DFT results

According to r²SCAN, SnNa2TeO6 in P2_1/c, No. 14 has a hole effective mass along b of 3.4 m0, a hole eff. mass (c direction) of 5.0 m0 and an effective hole mass mh along the reciprocal axis a* of 6.0 m0.
According to r²SCAN+rVV10, SnMg3Te4 in P2/c, No. 13 has a mh* at 7° from [10−1] of 0.36 m0, a mh* at 7° from [101] of 0.41 m0 and a hole effective mass along b of 0.78 m0.
According to r²SCAN, PtMgTeO6 in P4_2nm, No. 102 has a basal-plane hole effective mass of 3.5 m0 and a hole eff. mass (c direction) of 6.2 m0.
According to r²SCAN, Ga2SrB2O7 in Cmcm, No. 63 has a hole eff. mass (c direction) of 4.0 m0, a hole effective mass along b of 5.3 m0 and a mh* along a of 6.0 m0.
At the r²SCAN level, Sr3Zr2O7 in I4/mmm shows a basal-plane hole effective mass of 2.5 m0 and a hole eff. mass (c direction) of 1.2 m0.
According to r²SCAN, Bi2YLi3S6 in C2/m, No. 12 has a hole effective mass at 10 degrees from the crystallographic a direction of 0.24 m0, an effective mass of holes at 10° to the ab-plane normal of 0.92 m0 and a hole effective mass along b of 1.2 m0.
At the r²SCAN level, ZnGeTeO6 in P-31c, No. 163 shows a basal-plane hole effective mass of 14 m0 and a hole eff. mass (c direction) of 1.7 m0.
According to r²SCAN+rVV10, In4HgI2Cl2 in C2/m, No. 12 has a hole effective mass at 6° from the c axis of 0.13 m0, a hole effective mass along b of 0.17 m0 and a mh* (6° from a*) of 4.3 m0.